Simulation summary

## the reactant complex of the gas-phase ligand exchange WH2Cp2 + Al(CH3)3 → WH2(CH3)Cp + Al(CH3)2Cp, singlet
PW6B95-D3(BJ)//ωB97X-D3(BJ) results
remark: not checked against measurements
enthalpy at 298 K with respect to the infinitely separated reactants: -77.8 kJ mol⁻¹

## SiH2(NEt2)2 adsorbed on dried amorphous SiO2, with strained, exposed Si and 1.4 free OH per nm², molecular adsorbate, areal density 0.69 nm⁻²
ωB97M-V//r²SCAN+rVV10 results
remark: the same calculation in r2SCAN+rVV10 missed its lab check; one small patch, and a learned potential made the glass; the surface is metastable, as it has a lower form; at best metastable, as a reacted form is lower in r2SCAN+rVV10
adsorbate binding energy E$_{b}$ (more negative = stronger binding): -1.92 eV

## exchange reaction WF6(g) + AlCl3(g) → WClF5(g) + AlCl2F(g)
CCSD(T)//ωB97X-D3(BJ) results
remark: not checked against measurements; a lower saddle may exist; its basis overbinds saddles with such heavy atoms, so the barrier is probably too low
ΔH$_{TS}$ (298 K, singlet, step 1 of 2, vs. separated reactants): 5.6 kJ mol⁻¹

## gaseous cyclohexanone
binary-encounter-Bethe (BEB) theory on Hartree-Fock orbitals with an ωB97M-V threshold results
remark: not checked against measurements
total EI cross section (10 eV): 0.0879 Å²
total EI cross section (12 eV): 0.321 Å²
total EI cross section (15 eV): 1.24 Å²
total EI cross section (20 eV): 4.14 Å²
total EI cross section (30 eV): 9.10 Å²
total EI cross section (50 eV): 13.7 Å²